The band of the antisymmetric Si-O stretch of O bonded to C and Si (mixed with the O-C stretch of CH3 bonded to O; 2 modes per cell) at the reacting site after the step O-H* + Si(nPr)(OMe)3 → O-Si(OMe)3* + C3H8 on alpha-cristobalite SiO2 (101) surface carrying 4.9 × 10¹⁴ single silanols/cm² (1.6 nm² per periodic cell) was studied in PBEsol (remark: the product may have lower forms), where its mean bond length ⟨r⟩ of the stretching bonds equals 1.634 angstrom.